First-principles data

Crystal, Symmetry, Functional, "BR (300 K, r2SCAN) [GPa]"
K2NaInSb2, Cmce, "r²SCAN+rVV10, Reuss's bound at 300 K", 20.7
ScTi2N3, P-3m1, "r²SCAN, Reuss's bound at 300 K", 255.6
LiNbO3-type ZnSnO3, R3c, "r²SCAN, Reuss's bound at 300 K", 185.4
Heusler ScPd2Sn, Fm-3m, "r²SCAN+rVV10, Reuss's bound at 300 K", 133.8
Pt2Sc2O7, Fd-3m, "r²SCAN, Reuss's bound at 300 K", 217.1
TiFe, Pm-3m, "r²SCAN, Reuss's bound at 300 K", 200.7
LaOsSi2, P21/m, "r²SCAN, Reuss's bound at 300 K", 125.2
ordered Mg0.25Cd0.25Zn0.5Te, I-42m, "r²SCAN+rVV10, Reuss's bound at 300 K", 44.5
K2Pb(OH)6, R-3, "r²SCAN+rVV10, Reuss's bound at 300 K", 35.8
ZnSO4, I-4, "r²SCAN, Reuss's bound at 300 K", 17.6
zircon-type NbBO4, -, "r²SCAN, Reuss's bound at 300 K", 262.0
calcite-type GaBO3, -, "r²SCAN, Reuss's bound at 300 K", 199.4